[SOGGA] Sc2CuGa3 (space group P3m1): density of states within about 0.2 eV of the Fermi level = 0.275 states/eV per atom
[r²SCAN+rVV10] CaGa2S3Se (space group P1): theoretical smallest direct gap = 3.287 eV